According to r2SCAN+rVV10, C8H18Cl2N2O2Zn in P-1 has an energy separation between the two highest valence bands of 0.09 eV.
At the DFT (r2SCAN) level, Y$_2$Te$_4$O$_{11}$ in C2/c, no. 15 shows an energy separation between the two highest valence bands of 0.13 eV.
At the DFT (r2SCAN) level, CuGaZrSe$_3$ in Cmcm, no. 63 shows an energy separation between the two highest valence bands of 0.01 eV.
At the DFT (r2SCAN) level, Ba$_3$Nb$_2$O$_2$(PO$_4$)$_4$ in P$\bar{1}$, no. 2 shows an energy separation between the two highest valence bands of 0.13 eV.